[DFT-r2SCAN] ThWCoSi₂ (#66) (remark: the magnetic order is undecided): largest local moment = 0.99 μB, saturation magnetization = 0.12 T, spin polarization ratio at the Fermi energy (absolute value) = 24 %, energetic preference for ferromagnetism over the lowest-lying alternative ordering = 3 meV per magnetic atom
[DFT-r2SCAN] VFePt2 (P4/mmm): largest local moment = 3.12 μB, saturation magnetization = 0.20 T, spin polarization ratio at the Fermi energy (absolute value) = 57 %
[DFT-r2SCAN] Co₁₃Ni₃ (#38): largest local moment = 1.94 μB, saturation magnetization = 1.74 T, spin polarization ratio at the Fermi energy (absolute value) = 65 %, energetic preference for ferromagnetism over the lowest-lying alternative ordering = 137 meV per magnetic atom
[DFT-r2SCAN] FePdP (#189): largest local moment = 2.17 μB, saturation magnetization = 0.00 T, spin polarization ratio at the Fermi energy (absolute value) = 0.00 %, energetic preference for ferromagnetism over the lowest-lying alternative ordering = -82 meV per magnetic atom